Calculated properties

β-gallium oxide (C2/m, #12), nickel-for-gallium substitution (Ni(Ga)), octahedral Ga site, +1 charge state, free-carrier scattering neglected, defect concentration 1×10²⁰ cm⁻³, directionally averaged by HSE06 (partly with r2SCAN force constants) + T-matrix and Boltzmann transport (remark: the same calculation in r2SCAN missed its lab check on dopants that give free carriers; the defect's scattering is probably a little low; the change in the bonds probably reaches beyond the atoms calculated) => κ_lat at 300 K with the defect modeled as a pure force-constant perturbation 15.4 W/m·K